First-principles data

Within r²SCAN-D4//ωB97X-D3(BJ), gaseous RhH2Cl (name: chlorodihydridorhodium) (remark: not checked against measurements; a species has a lower, rearranged form; a ground state's spin is unsure) is found to have an adiabatic ionization potential with rearrangement of the cation of 9.24 eV.